Computed values

DFT (r2SCAN) run on LaTiPt2Cu (space group I-4m2) finished: DOS(EF) = 0.79 per eV per atom
DFT (r2SCAN) run on ordered Sr₁.₅Ca₀.₅Ge (space group Ibam) finished: E above hull = 68 meV atom⁻¹, cohesive energy Ec = 3.16 eV per atom, crystal density = 3.63 g cm⁻³
r2SCAN+rVV10 shifted to the HSE06 gap run on BaSr2SnS4 (space group Imma) finished: n (E ∥ a, λ = 589 nm) = 2.60, n (E ∥ b, λ = 589 nm) = 2.62, index of refraction for c-polarized light (589 nm) = 2.60
DFT (r2SCAN) run on Sr4IrGa (space group C2/c) finished: mean atomic volume = 34 Å3/atom
DFT (r2SCAN) run on Cs₂Rb₂V₂O₇ (space group C2/m) finished: hole eff. mass (6° from a) = 7.2 m_e, hole effective mass along b = 16 m_e
DFT (r2SCAN) run on KNa2OsO5 (space group Immm) finished: Os–O nearest-neighbor distance = 1.86 Å, Na–O nearest-neighbor distance = 2.32 Å, K–O nearest-neighbor distance = 2.84 Å
DFT (r2SCAN) run on Y₃GaSi (space group Cmmm) finished: ε2 at 0.5 eV excluding the intraband (Drude) term = 47, ε2 at 0.75 eV excluding the intraband (Drude) term = 37, ε2 at 1 eV excluding the intraband (Drude) term = 32, ε2 at 1.25 eV excluding the intraband (Drude) term = 30, ε2 at 1.5 eV excluding the intraband (Drude) term = 26, ε2 at 2 eV excluding the intraband (Drude) term = 15
r2SCAN+rVV10 shifted to the HSE06 gap run on RbTiSeS2 (space group P-1) finished: calculated absorption onset energy minus bandgap = 0.37 eV, photon energy at which the direct absorption coefficient reaches 10 μm⁻¹ = 2.28 eV, α_direct at λ = 589 nm = 6.2 per μm, photovoltaic efficiency limit of a 0.5 μm film from direct optical transitions = 22.0 %
DFT (r2SCAN) run on CaNi₄Zn₈ (space group I4/mmm) finished: real permittivity ε′ at 633 nm = -2.7, Im(ε) at 633 nm = 16
r2SCAN+rVV10 run on AuGeSb₂ (space group I-42d) finished: unsigned quadrupole coupling constant (QCC) of Sb = 177 MHz, highest nuclear quadrupole resonance frequency of antimony = 47.0 MHz
DFT (r2SCAN) run on Ca₂Pt₂Cd (space group Immm) finished: ε2 at 0.5 eV excluding the intraband (Drude) term = 20, ε2 at 0.75 eV excluding the intraband (Drude) term = 21, ε2 at 1 eV excluding the intraband (Drude) term = 20, ε2 at 1.25 eV excluding the intraband (Drude) term = 12, ε2 at 1.5 eV excluding the intraband (Drude) term = 9.9, ε2 at 2 eV excluding the intraband (Drude) term = 12
hybrid DFT (HSE06) run on Hf₃Pd₄Sb₄ (space group Pm) finished: calculated SOC-corrected band gap = 0.00 eV
DFT (r2SCAN) run on La3Mg2Pt3In (space group Amm2) finished: La 5d orbital occupancy per atom = 2.3, centroid of the occupied La 5d PDOS (EF = 0) = -2.42 eV, La 4f orbital occupancy per atom = 0.2, centroid of the occupied La 4f PDOS (EF = 0) = -2.04 eV, Pt 5d orbital occupancy per atom = 9.1, centroid of the occupied Pt 5d PDOS (EF = 0) = -3.35 eV
r2SCAN+rVV10 run on Na₂(HPO₃F)₂·5H₂O (space group C2/c) finished: mean atomic volume = 10 Å3/atom
DFT (r2SCAN) run on SnF₃ (space group C2/c) finished: slope of Eg versus pressure = 39.0 meV/GPa, calculated hydrostatic deformation potential of the gap (dE_g/dlnV) = -0.51 eV, calculated direct-gap volume deformation potential aV = -0.51 eV, bulk modulus B = 13.0 GPa
r2SCAN+rVV10 run on Ba₂SrS₃ (space group Immm) finished: Sr–S nearest-neighbor distance = 3.05 Å, Ba–S nearest-neighbor distance = 3.14 Å
r2SCAN shifted to the HSE06 gap run on Tl₃Cd₂SnF₉ (space group P-3m1) finished: ordinary refractive index at 589 nm = 1.90, index of refraction for c-polarized light (589 nm) = 1.88
DFT (r2SCAN) run on Ti2VRu (space group P4/mmm) finished: ΔEf = -0.4 eV per atom
r2SCAN+U+rVV10 run on CsHg₂MnI₈ (space group P-1) finished: unsigned quadrupole coupling constant (QCC) of Mn = 2.50 MHz, highest nuclear quadrupole resonance frequency of manganese = 0.732 MHz
GW (G0W0@r2SCAN) run on langasite-type BNGS finished: calculated Eg = 6.0 eV
DFT (r2SCAN) run on ordered Ta₂.₅Nb₂.₅Mo (space group C2/m) finished: density of states at the Fermi energy including spin-orbit interaction = 1.13 per eV per atom
DFT (r2SCAN) run on ScAuGe (space group F-43m) finished: electron effective mass mn* (density of states) = 1.9 m_e, electron effective density of states (Nc) at room temperature = 6.7e+19 per cm³, E_CB2 − E_CB1 = 1.14 eV, effective mass of holes = 0.45 m_e, hole DOS effective mass = 1.6 m_e, valence-band effective DOS at room temperature = 5e+19 per cm³
DFT (r2SCAN) run on AuAlSn (space group P4/nmm) finished: ε2 at 3 eV excluding the intraband (Drude) term = 15, ε2 at 5 eV excluding the intraband (Drude) term = 4.6
DFT (r2SCAN) run on ZrCoZnAl (space group F-43m) finished: ε2 at 3 eV excluding the intraband (Drude) term = 18, ε2 at 5 eV excluding the intraband (Drude) term = 11
r2SCAN+rVV10 run on C10H11ClN2OS (space group P-1) finished: C–Cl nearest-neighbor distance = 1.80 Å
DFT (r2SCAN) run on ordered Mg₂.₅Zn₀.₅Sn₂ (space group P4/mmm) finished: ΔEf = 0.0 eV per atom
DFT (r2SCAN) run on La₄MgIn₁₂ (space group Im-3m) finished: R at λ = 450 nm = 62 %, R at λ = 550 nm = 69 %, R at λ = 633 nm = 69 %, R at λ = 650 nm = 70 %
DFT (r2SCAN) run on BaZrMoN4 (space group P21/m) finished: me* along b = 0.80 m_e, effective mass mn* for electrons 10° away from [10−1] = 1.3 m_e, effective mass mn* for electrons 5° away from [101] = 4.9 m_e
DFT (r2SCAN) run on BaZn₃Ga₄ (space group P4/mmm) finished: unsigned quadrupole coupling constant (QCC) of Ga = 18.6 MHz, highest nuclear quadrupole resonance frequency of gallium = 9.32 MHz
r2SCAN+U run on RaGdCuO₂(BO₃) (space group P4bm) finished: electric field gradient Vzz at Ra = 18.0 ×10²¹ V/m², EFG asymmetry (Ra) = 0.00, electric field gradient Vzz at Gd = 5.50 ×10²¹ V/m², EFG asymmetry (Gd) = 0.01, unsigned quadrupole coupling constant (QCC) of Gd = 169 MHz, highest nuclear quadrupole resonance frequency of gadolinium = 84.5 MHz
r2SCAN+rVV10 shifted to the HSE06 gap run on Cu2BeSnTe4 (space group I-4) finished: refractive index in the long-wavelength limit = 3.39, electronic part of the relative permittivity (εel) = 11.5, n(589 nm) = 2.94, long-wavelength birefringence = 0.033, birefringence at a wavelength of 589 nm = 0.091, photon energy at which the direct absorption coefficient reaches 1 μm⁻¹ = 1.03 eV
DFT (r2SCAN) run on Y₃Sn₄ (space group Cmcm) finished: ε2 at 0.5 eV excluding the intraband (Drude) term = 22, ε2 at 0.75 eV excluding the intraband (Drude) term = 31, ε2 at 1 eV excluding the intraband (Drude) term = 30, ε2 at 1.25 eV excluding the intraband (Drude) term = 33, ε2 at 1.5 eV excluding the intraband (Drude) term = 27, ε2 at 2 eV excluding the intraband (Drude) term = 18